First-principles data

antimony-doped ZrO2 in the polar Pca2_1 phase, Sb on 12.5% of cation sites with compensating V_O on 3.12% of O sites, stress-free, one quasi-random Zr28Sb4O62 cell, uniform polarization reversal through the tetragonal structure
functional: r²SCAN+rVV10
remark: this method missed its lab check; probably an upper bound; real films switch at far lower fields
intrinsic coercive field from the path's steepest slope (forward): 10.7 MV/cm
intrinsic coercive field from the path's steepest slope (backward): 4.0 MV/cm

polar orthorhombic (Pca21) ZrO2 with Ti on 6.25% of the cation sites, (001) film at -2% biaxial strain, one quasi-random Zr30Ti2O64 cell, uniform polarization reversal through the tetragonal structure
functional: DFT-PBEsol
remark: the same calculation in r2SCAN+rVV10 missed its lab check; real films switch at far lower fields
intrinsic coercive field from the path's steepest slope (forward): 9.9 MV/cm
intrinsic coercive field from the path's steepest slope (backward): 11.0 MV/cm

ZrO2 (polar orthorhombic, Pca2_1) with Ge on 6.25% of cation sites, dopants filling adjacent cation planes in turn, the planes perpendicular to the orthorhombic c axis of the polar phase, stress-free, Zr30Ge2O64 cell, uniform polarization reversal with oxygen crossing the cation planes, through Pbcm
functional: DFT-PBEsol
remark: the same calculation in r2SCAN+rVV10 missed its lab check; real films switch at far lower fields
intrinsic coercive field from the path's steepest slope (forward): 15.4 MV/cm
intrinsic coercive field from the path's steepest slope (backward): 15.4 MV/cm

polar orthorhombic (Pca21) HfO2, stress-free, uniform polarization reversal with oxygen crossing the cation planes, through Pbcm
functional: DFT-r2SCAN
remark: the same calculation in r2SCAN+rVV10 missed its lab check; real films switch at far lower fields
intrinsic coercive field from the path's steepest slope (forward): 18.4 MV/cm
intrinsic coercive field from the path's steepest slope (backward): 18.4 MV/cm

polar o-HfO2 with 6.25% of the cations replaced by Sr, placed by filling adjacent cation planes normal to its b axis in turn, and 3.12% of the O sites vacant for compensation, stress-free, Hf30Sr2O62 cell, uniform polarization reversal through the tetragonal structure
functional: DFT (LDA)
remark: the same calculation in r2SCAN+rVV10 missed its lab check; the tetragonal structure is no minimum here, so the path may pass by others; real films switch at far lower fields
intrinsic coercive field from the path's steepest slope (forward): 17.2 MV/cm
intrinsic coercive field from the path's steepest slope (backward): 12.0 MV/cm

wurtzite GaN with Mg on 16.7% of the cation sites and Nb on 8.33% of the cation sites, stress-free, one quasi-random Ga36Mg8Nb4N48 cell, uniform polarization reversal through the layered hexagonal structure
functional: DFT (LDA)
remark: the same calculation in r2SCAN+rVV10 missed its lab check; real films switch at far lower fields
intrinsic coercive field from the path's steepest slope (forward): 30.6 MV/cm
intrinsic coercive field from the path's steepest slope (backward): 28.9 MV/cm

HfO2 (polar orthorhombic, No. 29) doped with Lu and Ta on 12.5% and 12.5% of the cation sites respectively, stress-free, one quasi-random Hf24Lu4Ta4O64 cell, uniform polarization reversal with the polar and spacer layers swapping roles
functional: DFT-r2SCAN
remark: the same calculation in r2SCAN+rVV10 missed its lab check; another path to the same state is lower; real films switch at far lower fields
intrinsic coercive field from the path's steepest slope (forward): 14.9 MV/cm
intrinsic coercive field from the path's steepest slope (backward): 20.4 MV/cm

scandium-doped Hf0.5Zr0.5O2 in the polar Pca2_1 phase, Sc on 6.25% of cation sites with compensating V_O on 1.56% of O sites, (111) film at 0% biaxial strain, one quasi-random Hf15Zr15Sc2O63 cell, uniform polarization reversal with oxygen crossing the cation planes, through Pbcm
functional: DFT (LDA)
remark: the same calculation in r2SCAN+rVV10 missed its lab check; real films switch at far lower fields
intrinsic coercive field from the path's steepest slope (forward): 18.3 MV/cm
intrinsic coercive field from the path's steepest slope (backward): 17.8 MV/cm

polar orthorhombic (Pca21) ZrO2 with Si on 6.25% of the cation sites, (001) film at -3% biaxial strain, one quasi-random Zr30Si2O64 cell, uniform polarization reversal with oxygen crossing the cation planes, through Pbcm
functional: r²SCAN+rVV10
remark: this method missed its lab check; real films switch at far lower fields
intrinsic coercive field from the path's steepest slope (forward): 23.3 MV/cm
intrinsic coercive field from the path's steepest slope (backward): 23.2 MV/cm

polar orthorhombic (Pca21) Hf0.5Zr0.5O2 with Ca on 3.12% of the cation sites and compensating vacancies on 1.56% of the O sites, stress-free, one quasi-random Zr16Hf15CaO63 cell, uniform polarization reversal with the polar and spacer layers swapping roles
functional: DFT-r2SCAN
remark: the same calculation in r2SCAN+rVV10 missed its lab check; another path to the same state is lower; real films switch at far lower fields
intrinsic coercive field from the path's steepest slope (forward): 14.2 MV/cm
intrinsic coercive field from the path's steepest slope (backward): 10.1 MV/cm

polar orthorhombic (space group No. 29) ZrO2 with Si on 3.12% of cation sites and uncompensated V_O on 3.12% of the O sublattice, stress-free, one quasi-random Zr31SiO62 cell, uniform polarization reversal with the polar and spacer layers swapping roles
functional: DFT (LDA)
remark: the same calculation in r2SCAN+rVV10 missed its lab check; real films switch at far lower fields
intrinsic coercive field from the path's steepest slope (forward): 10.0 MV/cm
intrinsic coercive field from the path's steepest slope (backward): 7.1 MV/cm

lead-doped HfO2 in the polar Pca2_1 phase, Pb on 3.12% of cation sites with compensating V_O on 1.56% of O sites, stress-free, one quasi-random Hf31PbO63 cell, uniform polarization reversal through the tetragonal structure
functional: DFT-PBEsol
remark: the same calculation in r2SCAN+rVV10 missed its lab check; the tetragonal structure is no minimum here, so the path may pass by others; real films switch at far lower fields
intrinsic coercive field from the path's steepest slope (forward): 16.1 MV/cm
intrinsic coercive field from the path's steepest slope (backward): 10.8 MV/cm